Computed values

## (-111) face of bare monoclinic HfO2, ordered monolayer of the thiol C11H24S (R-SH → RS* + H*, R = undecyl, H* on a surface anion), 2.29 molecules/nm², 1 per cell
optB88-vdW on rev-vdW-DF2 geometries results
remark: this kind of calculation missed its lab check; such changes were mostly too negative
vacuum level shift ΔE_vac on coating, excluding band bending: -0.80 eV

## bare Cu(111), ordered monolayer of the thiol C11H24S (R-SH → RS* + ½ H2, R = undecyl), 5.21 molecules per nm², 2 per cell
rev-vdW-DF2 results
remark: this kind of calculation missed its lab check; without the metal adatoms that real thiolates bind; such changes were mostly too negative
Φ_coated − Φ_uncoated: -1.46 eV

## bare rutile TiO2(110), ordered monolayer of the thiol C8H18S (R-SH → RS* + H*, R = octyl, H* on a surface anion), 2.61 molecules/nm², 1 per cell
rev-vdW-DF2 results
remark: this kind of calculation missed its lab check; sensitive to the slab's thickness; such changes were mostly too negative
vacuum level shift ΔE_vac on coating, excluding band bending: -0.74 eV

## hydroxylated α-Al2O3(0001), with 15.3 bridging OH per nm², ordered monolayer of the aminosilane C12H29NSi (O-H* + R-SiMe2(NMe2) → O-SiMe2R* + HNMe2, R = octyl), 3.41 molecules per nm², 2 per cell
optB88-vdW on rev-vdW-DF2 geometries results
remark: this kind of calculation missed its lab check; such changes were mostly too negative
vacuum level shift ΔE_vac on coating, excluding band bending: 0.50 eV